{"formula": "bismuth ferrite", "sg": "P2₁3", "xc": "r²SCAN+U, by a search for non-collinear orders", "net magnetic moment (non-collinear calculation) [μB per formula unit]": 0.00}
{"formula": "FeY₂S₄", "sg": "Pnma", "xc": "r²SCAN+rVV10", "net magnetic moment μ [μB per atom]": 0.00}
{"formula": "Al₃NiMn₂", "sg": "P3̄m1", "case": "double counting: fixed, bands: r2scan, kelvin: 600", "xc": "r²SCAN+DMFT at 600 K with a fixed double counting, paramagnetic", "DMFT-calculated electronic gap of the paramagnet [eV]": 0.0, "largest screened local moment along one axis from paramagnetic DMFT [μ_B]": 1.65, "largest instantaneous local magnetic moment along one axis from DMFT [μ_B]": 2.40}
{"formula": "Zr₃CO₄", "sg": "P2₁/m", "xc": "r²SCAN+rVV10", "V/N [Å³/atom]": 12.1}
{"formula": "β-lead(II) oxide", "sg": "Pbcm", "xc": "r²SCAN+rVV10", "net magnetic moment μ [μB per atom]": 0.00}
{"formula": "Nb₂SrO₅", "sg": "Cmmm", "xc": "r²SCAN+rVV10", "formation energy per atom [eV atom⁻¹]": -3.06}
{"formula": "CuNiF7", "sg": "C2/c", "xc": "DFT-r2SCAN", "V/N [Å³/atom]": 12.6}
{"formula": "Ga₃BiO₆", "sg": "Pna2₁", "xc": "r²SCAN+rVV10", "V/N [Å³/atom]": 12.6}
{"formula": "Cr₃NiO₆", "sg": "Pc", "xc": "r²SCAN+U", "largest atomic magnetic moment [μ_B]": 2.30, "μ_0M_s [T]": 0.00, "absolute spin polarisation at the Fermi level [%]": 0.00, "magnetic energy difference ΔE = E_other − EFM (lowest-energy other order) [meV per magnetic atom]": -8}
{"formula": "Fe₂Mn₅O₈", "sg": "P1", "xc": "r²SCAN+U", "bulk modulus B [GPa]": 150}
{"formula": "Nb₅TbK₂O₁₅", "sg": "P4/mbm", "case": "(111) surface plane", "xc": "DFT-r2SCAN", "E_surf [J m-2]": 0.92}
{"formula": "Al₂Ru₃MnZr₆O₂", "sg": "R3̄m", "case": "(101̄7) surface plane", "xc": "DFT-r2SCAN", "E_surf [J m-2]": 2.06}